monoclinic Fe₃NiPt₂ (space group #12), 9 GPa
functional: HSE12s
electronic density of states near the Fermi level (within about 0.2 eV): 0.349 states/eV per atom
spin polarisation of the electronic states near the Fermi level: -39.43 %
largest on-site spin moment: 3.511 Bohr magnetons

rhombohedral Co₃Hf₂Mn (space group #166)
functional: PET-OMat-S (machine-learned potential)
second-order elastic constant C44: 56.76 GPa
polycrystalline Poisson's ratio ν (Hill average): 0.315
polycrystalline longitudinal elastic wave velocity v_l: 4.654 km s⁻¹
transverse acoustic velocity v_T in polycrystalline form: 2.421 km s⁻¹
Debye temperature Θ_D from the average sound velocity: 336.9 K

hexagonal Ga₂SeTe (space group #186)
functional: DFT (LDA)
formation energy from the elements: -0.40 eV atom⁻¹

pyrochlore scandium digermanate, same cell size and shape as Sc₂Ti₂O₇
functional: hybrid DFT (HSE06)
computed VBM–CBM gap: 5.21 eV